Task: estimate the transition-state theory on RPBE//r2SCAN+rVV10 result for the etch step (*Si)3Si(CH3) + HF(g) → (*Si)2SiF(CH3) + *SiH (HF breaking the Si-Si back bond) on CH₃-passivated Si(111) with one CH₃ per outermost Si atom (1.15 nm² supercell) (remark: r2SCAN+rVV10 missed its lab check on barriers; a lower path may exist).
Answer: log base 10 of the number of barrier crossings per second per open site from the gas at 25 °C and 1 Torr -42.8, log base 10 of the number of barrier crossings per second per open site from the gas at 250 °C and 1 Torr -23.2 and log base 10 of the number of barrier crossings per second per open site from the gas at 600 °C and 1 Torr -12.7

Task: estimate the transition-state theory on r2SCAN+rVV10 result for the reaction O-Hf(OMe)3* + H → O-Hf(OMe)2* + MeOH (ligand's removal by a hydrogen atom; following O-H* + Hf(OMe)4 → O-Hf(OMe)3* + MeOH; the grafted Hf is bonded to one O and one OH of the surface) on α-cristobalite SiO₂(101) terminated by 4.9 non-geminal single silanol groups per nm² (surface cell area 1.63 nm²) (remark: not checked against measurements; the products lie above the transition state).
Answer: decadic logarithm of the rate per available site in 1/s, from the gas phase over the barrier, at 1 Torr and 100 °C 0.0, decadic logarithm of the rate per available site in 1/s, from the gas phase over the barrier, at 1 Torr and 200 °C 1.0, decadic logarithm of the rate per available site in 1/s, from the gas phase over the barrier, at 1 Torr and 300 °C 1.7 and decadic logarithm of the rate per available site in 1/s, from the gas phase over the barrier, at 1 Torr and 400 °C 2.1